Task: estimate the r2SCAN+rVV10 result for a Cl atom (in Cl3Mo; bonded to Mo, and to Al of the surface; one of 3 alike) of the adsorbed product of the step MoCl4* → MoCl3* + Cl* (earlier: MoCl5 dissociates at its bond to Cl) on uncovered (111) face of aluminum (adsorbed at a surface density of 0.91 × 10¹⁴ per cm²) (remark: the product may have lower forms).
Answer: Cl-Mo bond distance 2.70 angstrom, distance from adsorbate Cl to the bonded surface Al atom 2.20 angstrom and Δz above the uppermost heavy atom of the adsorbate-free surface 3.2 angstrom

Q: What does harmonic transition-state theory on rev-vdW-DF2 give for CCHCH$_{2}$CCCH$_{2}$CH$_{2}$CO(ads) → CCHCHCCCH$_{2}$CH$_{2}$CO(ads) + H(ads) on the Ru(0001) surface (remark: this method missed its lab check on barriers)?
A: The log10 k$_{f}$(200 °C) in s⁻¹ is 8.9, the log10 k$_{f}$(300 °C) in s⁻¹ is 9.7, the log10 k$_{f}$(400 °C) in s⁻¹ is 10.3 and the log10 k$_{b}$ (s⁻¹ per site, unit coverages) at 300 °C is 6.2.